Simulation summary

La6In8ICl in I4/m was studied in WC (remark: doubtful: it includes the strain energy of another functional's geometry), where its energy of mixing from La3In4Cl and La3In4I in the I4/mcm structure equals -8.922 meV/atom.